Calculated properties

| Crystal | Space group | Functional | Formation energy per atom [eV per atom] |
|---|---|---|---|
| Ba1 Ni1 O2 | No. 63 | r2SCAN+rVV10 | -2.11 |